First-principles data

CoWS2Se2 (P-3m1) by PBEsol+DMFT → largest lasting magnetic moment of any d shell in the paramagnetic regime 0.139 μ_B, largest instantaneous d-electron local moment 1.341 μ_B, mass enhancement m*/m 1.094
D019 Mn3Ga by PBEsol+DMFT → largest lasting magnetic moment of any d shell in the paramagnetic regime 3.271 μ_B, largest instantaneous d-electron local moment 3.498 μ_B
MoB (I41/amd), at 2 GPa by PBEsol+DMFT → largest lasting magnetic moment of any d shell in the paramagnetic regime 0.000 μ_B, largest instantaneous d-electron local moment 1.716 μ_B, mass enhancement m*/m 1.079
TiCo4Ir3 intermetallic (I4/mmm), at 9 GPa by PBEsol+DMFT → largest lasting magnetic moment of any d shell in the paramagnetic regime 0.967 μ_B, largest instantaneous d-electron local moment 1.655 μ_B, mass enhancement m*/m 2.446